r²SCAN gives the complex formed by the copper interstitial and a tin-on-silicon substitution in α-quartz silicon(IV) oxide (minimum-energy configuration at every charge state) (remark: not checked against measurements) a (+2/+1) defect level above the top of the valence band of 0.84 eV, a pressure coefficient of the (+2/+1) charge transition level with respect to the valence band edge of 57 meV/GPa and a pressure dependence of the (+2/+1) level depth below E<sub>C</sub>, d(E<sub>C</sub> − E<sub>T</sub>)/dP of 36 meV/GPa. G0W0 from r²SCAN + r²SCAN relaxation energies predicts that interstitial Pt in cubic SrTiO3 (space group Pm-3m) (remark: a lower state may be missing; spin-orbit coupling matters here, and is left out; less sure for a partly filled d or f shell; a charge may not be stable; the host's gap is unsure; not converged with the cell's size; not checked against measurements) has a (+3/+2) defect level above the top of the valence band of 0.17 eV. r²SCAN predicts that Bi on Si's site next to Pt on Si's site in diamond cubic Si (space group Fd-3m) (net spin 0 μB at charge +1 and 1 μB at charge 0) (remark: the spin is unsure; this method missed its lab check) has a (+1/0) defect level above the top of the valence band of 0.33 eV and a (+1/0) defect level below the bottom of the conduction band of 0.45 eV. HSE06 gives a zirconium-on-yttrium substitution in cubic yttrium sesquioxide (space group Ia-3, no. 206) (yttrium site having 6 oxygen neighbours, mean distance 2.28 Å, excess of spin-up over spin-down worth 1 μB at charge 0 and 0 μB at charge -1, charge -1 relaxed to a metastable form) (remark: the host itself traps this carrier about as well) a (0/-1) defect level above the top of the valence band of 5.42 eV and a (0/-1) defect level below the bottom of the conduction band of 0.24 eV. HSE06 predicts that Be on Al's site next to Zn on Al's site in wurtzite AlN (space group P63mc) (in its lowest form at each charge) (remark: the pair may not be bound; not checked against measurements) has a (-1/-2) defect level above the top of the valence band of 1.74 eV, a pressure coefficient of the (-1/-2) charge transition level with respect to the valence band edge of 5 meV/GPa and a pressure dependence of the (-1/-2) level depth below E<sub>C</sub>, d(E<sub>C</sub> − E<sub>T</sub>)/dP of 39 meV/GPa. r²SCAN predicts that a sulfur-on-oxygen substitution in hafnium zirconate (HfZrO<sub>4</sub>) (space group Pc, no. 7) (O site, 2 Hf + 2 Zr neighbours at a mean 2.19 Å, net moment 1 μB at charge +5 and 0 μB at charge +4, metastable form at charge +5) (remark: it has rearranged away from the named sites; one charge is never the lowest (negative U); an unsure charge correction; one charge would lose its carrier to a band; a lower structure may be missing; the host itself traps this carrier about as well; this method missed its lab check) has a (+5/+4) defect level above the top of the valence band of -0.47 eV and a (+5/+4) defect level below the bottom of the conduction band of 4.93 eV. HSE06 predicts that the tantalum interstitial in rhombohedral barium metatitanate (space group R3m, no. 160) (remark: a lower state may be missing; spin-orbit coupling matters here, and is left out; less sure for a partly filled d or f shell; the host's gap is unsure; the guest may have taken a host atom's site; this method missed its lab check) has a (+4/+3) defect level above the top of the valence band of 3.30 eV and a (+4/+3) defect level below the bottom of the conduction band of 0.86 eV. r²SCAN+rVV10+SOC gives a single Ni atom adsorbed on the S side of free-standing 2H Janus WSSe monolayer (remark: such values missed their lab check) a (+1/0) defect level above the top of the valence band of -0.19 eV, a (+1/0) defect level below the bottom of the conduction band of 1.77 eV and a vacuum-aligned ε(+1/0) of -5.61 eV. dielectric-dependent range-separated hybrid r²SCAN gives the C_S defect in freestanding single-layer 2H-MoS<sub>2</sub> at −2% biaxial strain (remark: such values missed their lab check) a (0/-1) defect level above the top of the valence band of 1.63 eV, a (0/-1) defect level below the bottom of the conduction band of 1.38 eV, a vacuum-aligned ε(0/-1) of -4.94 eV, a (-1/-2) defect level above the top of the valence band of 3.12 eV, a (-1/-2) defect level below the bottom of the conduction band of -0.11 eV and a vacuum-aligned ε(-1/-2) of -3.45 eV. HSE06 + a hydrogenic model with r²SCAN's band mass predicts that a selenium-on-arsenic substitution in luzonite Ga<sub>3</sub>AlAs<sub>4</sub> (space group P-43m, no. 215) (chemically ordered alloy) (remark: this method missed its lab check) has a (+1/0) defect level above the top of the valence band of 1.67 eV and a (+1/0) defect level below the bottom of the conduction band of 0.00 eV. HSE06 predicts that a magnesium-on-germanium substitution in quartz-type germanium(IV) oxide (spin-polarized, total moment 4 μB at charge state +2 and 3 μB at charge state +1, not the lowest-energy structure but a metastable one at charge state +1) (remark: it has rearranged away from the named sites; the same atoms are lower as another defect; the spin is unsure) has a (+2/+1) defect level above the top of the valence band of 0.80 eV and a (+2/+1) defect level below the bottom of the conduction band of 4.79 eV. HSE06 gives F on O's site next to F on O's site in Si2N2O (space group Cmc21) (in its lowest form at each charge) (remark: the pair may not be bound; its two charges lie on unlike sites or axes; not checked against measurements) a (0/-2) defect level above the top of the valence band of 4.47 eV, a pressure coefficient of the (0/-2) charge transition level with respect to the valence band edge of -12 meV/GPa and a pressure dependence of the (0/-2) level depth below E<sub>C</sub>, d(E<sub>C</sub> − E<sub>T</sub>)/dP of 69 meV/GPa.